First-principles data

amorphous HfO2/largely disordered Zr3Ru interface, with 2 interfacial O atoms per nm² by r2SCAN meta-GGA (remark: a learned potential made the glass; this method failed its lab check) => effective gate work function φm,eff 3.597 eV
amorphous HfO2/Cu3Si interface by r2SCAN meta-GGA (remark: a learned potential made the glass; this method failed a lab check: effective work function on HfO₂) => effective gate work function φm,eff 4.061 eV
amorphous Al2O3/crystalline MoNbN2 interface, with 4.5 interfacial O atoms per nm² by r2SCAN meta-GGA (remark: a learned potential made the glass; this method failed its lab check) => effective gate work function φm,eff 5.553 eV
Ca3W on amorphous HfO2 by r2SCAN meta-GGA (remark: a learned potential made the glass; this method failed a lab check: effective work function on HfO₂) => effective gate work function φm,eff 3.215 eV
amorphous HfO2/crystalline Zr interface, with 2 interfacial O atoms per nm² by r2SCAN meta-GGA (remark: a learned potential made the glass; this method failed its lab check) => effective gate work function φm,eff 3.547 eV
amorphous HfO2/crystalline HfTaC2 interface by r2SCAN meta-GGA (remark: a learned potential made the glass; this method failed its lab check) => effective gate work function φm,eff 3.689 eV
amorphous Al2O3/SbTi interface by r2SCAN meta-GGA (remark: a learned potential made the glass; this method failed a lab check: effective work function on HfO₂) => effective gate work function φm,eff 4.208 eV
largely disordered AuRu on amorphous HfO2 with 7 O/nm² between them by r2SCAN meta-GGA (remark: a learned potential made the glass; this method failed its lab check) => effective gate work function φm,eff 6.031 eV
amorphous Al2O3/crystalline Mo3VN4 interface by r2SCAN meta-GGA (remark: a learned potential made the glass; this method failed its lab check) => effective gate work function φm,eff 3.636 eV
amorphous SiO2/NbRu interface by r2SCAN meta-GGA (remark: a learned potential made the glass) => effective gate work function φm,eff 4.114 eV, workfunction of the detached gate metal 3.992 eV
amorphous HfO2/crystalline IrW interface, with 7 interfacial O atoms per nm² by r2SCAN meta-GGA (remark: a learned potential made the glass; this method failed its lab check) => effective gate work function φm,eff 5.372 eV
amorphous HfO2/Pb3Fe interface by r2SCAN meta-GGA (remark: a learned potential made the glass; this method failed a lab check: effective work function on HfO₂) => effective gate work function φm,eff 4.191 eV
amorphous ZrO2/PtTa interface by r2SCAN meta-GGA (remark: a learned potential made the glass; this method failed a lab check: effective work function on HfO₂) => effective gate work function φm,eff 4.165 eV
amorphous ZrO2/FeNb interface by r2SCAN meta-GGA (remark: a learned potential made the glass; this method failed a lab check: effective work function on HfO₂) => effective gate work function φm,eff 3.985 eV
amorphous HfO2/crystalline Ni3Pd interface, with 2 interfacial O atoms per nm² by r2SCAN meta-GGA (remark: a learned potential made the glass; this method failed its lab check) => effective gate work function φm,eff 4.914 eV
amorphous HfO2/crystalline NbC interface, with 4.5 interfacial O atoms per nm² by r2SCAN meta-GGA (remark: a learned potential made the glass; this method failed its lab check) => effective gate work function φm,eff 3.853 eV